Simulation summary

Q: What does PBE0 give for ScAlN2 (R-3m, #166) (+3% (0001) biaxial strain)?
A: The calculated direct gap Eg,dir is 3.635 eV.

Task: estimate the N12-SX result for ScYIr4 (F-43m, #216).
Answer: DOS within ~0.2 eV of EF 0.528 states/eV per atom

Task: estimate the DFT-PBEsol result for Ti2Pt2GeSi (R3m) (-1% biaxial strain in the (0001) plane).
Answer: cell volume per atom 16.7 Å^3/atom

Task: estimate the DFT (LDA) result for AgIn2AsSe2 (I-4m2, #119).
Answer: enthalpy of formation -0.30 eV/atom

Q: What does DFT (r2SCAN) give for TaSi2C3 (P3m1, #156) (ε_[0001] = -1%, uniaxial)?
A: The DOS within ~0.2 eV of EF is 0.335 states/eV per atom, the strain energy per atom is 1.478 meV/atom and the uniaxial stress (+ tensile, − compressive) is -4.162 GPa.

Q: What does DFT-PBEsol give for Zr4PdHg (P4/mmm)?
A: The lowest zone-centre optic mode frequency (negative when imaginary) is 69.92 1/cm.

Task: estimate the DFT-PBEsol result for Ca4BaTe5 (I4/mmm, #139).
Answer: c13 12.53 GPa, c33 89.85 GPa, c44 15.71 GPa, Hill-averaged Poisson ratio 0.252, polycrystalline longitudinal sound velocity 3.834 km s⁻¹ and vt (polycrystal) 2.209 km s⁻¹

Task: estimate the DFT-PBEsol result for Cd2Si2PSb2As (C2, #5).
Answer: G_Hill 27.93 GPa, Young's modulus (Voigt–Reuss–Hill average) 72.54 GPa, highest phonon frequency at q = 0 for the cell used in the calculation 424.3 1/cm, excess enthalpy over a mechanical mixture of C2 Cd2Si2PAs3 and C2 Cd2Si2PSb3 22.96 meV/atom, Hill-averaged Poisson ratio 0.299 and polycrystalline longitudinal sound velocity 4.379 km s⁻¹

Q: What does hybrid DFT (HSE06) give for PtCu2 (C2/m)?
A: The calculated band gap Eg is 0.00 eV.

Task: estimate the hybrid DFT (HSE06) result for WMo2O8 (P-3m1, #164) (+3% (0001) biaxial strain, out-of-plane dimension fixed).
Answer: calculated band gap Eg 0.00 eV

Task: estimate the rVV10 result for GeZr2S3Se3 (P3m1) (-1.5% biaxial strain in the (10-10) plane).
Answer: cell volume per atom 23.1 Å^3/atom

Task: estimate the hybrid DFT (HSE06) result for Cd2ZnS2Te (I-4m2) (remark: without LO-TO splitting).
Answer: ω_max(Γ) 280 1/cm